Crystal; Symmetry; System; Theory; Remark; Result
LaYB6C6; R3m; +2% biaxial strain in the (0001) plane, other dimensions held; PBEsol; -; "average nearest-neighbor distance 1.684 Å; smallest first-neighbour distance of carbon 1.530 Å; longest center-to-vertex distance in the C coordination polyhedron 1.624 Å"
NbReSTe3; P3m1; -; rev-vdW-DF2; -; heat of formation -0.22 eV per atom
Tl2TaNbO6; P4/mmm; +3% uniaxial strain along [110], other dimensions held; LDA; doubtful: it includes the strain energy of another functional's geometry; ΔE vs. the undeformed cell 22.30 meV/atom
GeSi2; P3m1; -2.4% biaxial strain in the (11-20) plane; Tersoff (force field); without LO-TO splitting; top zone-centre optical mode 544 cm⁻¹
Zr4V4W3Re; C2/m; -; PET-OMat-S (machine-learned potential); without LO-TO splitting; top zone-centre optical mode 316 cm⁻¹
Nb2Se3Te; -; sheet; PBE; doubtful; work function φ 5.41 eV
Li4MoRu3P4; Amm2; -; r²SCAN; -; DOS within ~0.4 eV of EF 0.449 states/eV per atom
Ga4Al2SbAs5; P3m1; -; GFN1-xTB (tight binding); -; "single-crystal elastic constant C44 20.95 GPa; ν_VRH 0.353; empirically predicted hardness HV 2.901 GPa; speed of sound (longitudinal, polycrystalline) 4.216 km/s; transverse sound velocity vt of the polycrystalline aggregate 2.007 km/s; θD from elastic constants 232.8 K"
Li4SrSe2I2; P4/mmm; +2% uniaxial strain along [110], other dimensions held; RPBE; -; electron band mass 0.55 m_0
Ag3CuS2; Ibam; -; PBE+D3(BJ); -; electron band mass 0.24 m_0
InGaSb2; P3m1; -; PBEsol; -; lowest optical phonon frequency at Γ (imaginary shown as negative) 30.87 cm⁻¹
TiHfCN; Pm; -0.8% uniaxial strain along [001]; r²SCAN; -; "length of lattice vector a 6.311 Å; length of lattice vector b 4.426 Å; unit-cell edge length c 6.985 Å; mass per unit volume 9.570 g cm⁻³; average nearest-neighbor distance 2.181 Å; smallest first-neighbour distance of hafnium 2.179 Å"